Crystal	Case	Functional	Remark	Shortest S-Cu distance [Å]	Bader charge of the S solute [e]	Expansion normal to the boundary, relative to the clean one [Å]
S at the Σ3(111)[11̄0] coherent twin boundary in fcc Cu	replacing Cu, 6.02 solute atoms per nm²	DFT-r2SCAN	the solute's site lies off the boundary plane	2.53	-0.72	0.16